DFT results

LiFe(PO4)(OH) (P-1) / r²SCAN+U / root mean square displacement (RMSD) of H along the crystallographic a axis at 298 K: 0.140 Å / square root of the b-axis mean-square displacement of H at 298 K: 0.160 Å / H c-axis RMS displacement at 298 K: 0.145 Å / root mean square displacement (RMSD) of P along the crystallographic a axis at 298 K: 0.059 Å / square root of the b-axis mean-square displacement of P at 298 K: 0.061 Å / P c-axis RMS displacement at 298 K: 0.070 Å
CaTi₂O₅ (calcium titanium oxide) (#59) / r2SCAN meta-GGA / root mean square displacement (RMSD) of O along the crystallographic a axis at 298 K: 0.089 Å / square root of the b-axis mean-square displacement of O at 298 K: 0.083 Å / O c-axis RMS displacement at 298 K: 0.096 Å
Cu₃NbS₂Te₂ (#35) / r2SCAN meta-GGA / root mean square displacement (RMSD) of Te along the crystallographic a axis at 298 K: 0.087 Å / square root of the b-axis mean-square displacement of Te at 298 K: 0.108 Å / Te c-axis RMS displacement at 298 K: 0.103 Å / root mean square displacement (RMSD) of S along the crystallographic a axis at 298 K: 0.103 Å / square root of the b-axis mean-square displacement of S at 298 K: 0.094 Å / S c-axis RMS displacement at 298 K: 0.100 Å
intermetallic BaCu₂Ga (#166) / r2SCAN meta-GGA / Ba c-axis RMS displacement at 298 K: 0.120 Å / rms thermal displacement of Ba atoms normal to the c axis at 298 K: 0.136 Å / Cu c-axis RMS displacement at 298 K: 0.129 Å / rms thermal displacement of Cu atoms normal to the c axis at 298 K: 0.094 Å / Ga c-axis RMS displacement at 298 K: 0.173 Å / rms thermal displacement of Ga atoms normal to the c axis at 298 K: 0.087 Å
apatite calcium fluoride phosphate / r2SCAN meta-GGA / Ca c-axis RMS displacement at 298 K: 0.078 Å / rms thermal displacement of Ca atoms normal to the c axis at 298 K: 0.095 Å / P c-axis RMS displacement at 298 K: 0.071 Å / rms thermal displacement of P atoms normal to the c axis at 298 K: 0.070 Å / O c-axis RMS displacement at 298 K: 0.106 Å / rms thermal displacement of O atoms normal to the c axis at 298 K: 0.109 Å
WTeSe (P-6m2) / r²SCAN+rVV10 / W c-axis RMS displacement at 298 K: 0.066 Å / rms thermal displacement of W atoms normal to the c axis at 298 K: 0.073 Å / Te c-axis RMS displacement at 298 K: 0.074 Å / rms thermal displacement of Te atoms normal to the c axis at 298 K: 0.076 Å / Se c-axis RMS displacement at 298 K: 0.072 Å / rms thermal displacement of Se atoms normal to the c axis at 298 K: 0.078 Å
Hg₂SnSe₄ (mercury tin selenide) (#82) / r²SCAN+rVV10 / Hg c-axis RMS displacement at 298 K: 0.174 Å / rms thermal displacement of Hg atoms normal to the c axis at 298 K: 0.158 Å / Sn c-axis RMS displacement at 298 K: 0.117 Å / rms thermal displacement of Sn atoms normal to the c axis at 298 K: 0.113 Å / Se c-axis RMS displacement at 298 K: 0.125 Å / rms thermal displacement of Se atoms normal to the c axis at 298 K: 0.125 Å
Zn2(PO4)(OH) (P-1) / r2SCAN meta-GGA / root mean square displacement (RMSD) of Zn along the crystallographic a axis at 298 K: 0.088 Å / square root of the b-axis mean-square displacement of Zn at 298 K: 0.086 Å / Zn c-axis RMS displacement at 298 K: 0.105 Å / root mean square displacement (RMSD) of H along the crystallographic a axis at 298 K: 0.170 Å / square root of the b-axis mean-square displacement of H at 298 K: 0.169 Å / H c-axis RMS displacement at 298 K: 0.128 Å
As₂Ba₂Mn₂O (#12) / r2SCAN meta-GGA / root mean square displacement (RMSD) of As along the crystallographic a axis at 298 K: 0.091 Å / square root of the b-axis mean-square displacement of As at 298 K: 0.088 Å / As c-axis RMS displacement at 298 K: 0.090 Å / root mean square displacement (RMSD) of O along the crystallographic a axis at 298 K: 0.081 Å / square root of the b-axis mean-square displacement of O at 298 K: 0.121 Å / O c-axis RMS displacement at 298 K: 0.117 Å
silver zinc tin sulfide (Ag₂ZnSnS₄) (#82) / r2SCAN meta-GGA / S c-axis RMS displacement at 298 K: 0.129 Å / rms thermal displacement of S atoms normal to the c axis at 298 K: 0.119 Å
Ba₃I₂Se₄ (#15) / r²SCAN+rVV10 / root mean square displacement (RMSD) of Ba along the crystallographic a axis at 298 K: 0.129 Å / square root of the b-axis mean-square displacement of Ba at 298 K: 0.132 Å / Ba c-axis RMS displacement at 298 K: 0.132 Å / root mean square displacement (RMSD) of Se along the crystallographic a axis at 298 K: 0.121 Å / square root of the b-axis mean-square displacement of Se at 298 K: 0.128 Å / Se c-axis RMS displacement at 298 K: 0.137 Å
hafnium sulphate (Hf(SO₄)₂) (#62) / r2SCAN meta-GGA / root mean square displacement (RMSD) of Hf along the crystallographic a axis at 298 K: 0.065 Å / square root of the b-axis mean-square displacement of Hf at 298 K: 0.066 Å / Hf c-axis RMS displacement at 298 K: 0.068 Å / root mean square displacement (RMSD) of S along the crystallographic a axis at 298 K: 0.066 Å / square root of the b-axis mean-square displacement of S at 298 K: 0.070 Å / S c-axis RMS displacement at 298 K: 0.075 Å